At the PBEsol level, a neutral Sr vacancy (next to 5 Ga and 3 Pd) in Sr₃PdGa₃ intermetallic (space group P-1) (28-atom supercell) shows an average DOS within approximately ±0.4 eV of the Fermi level of 0.701 states/eV per atom.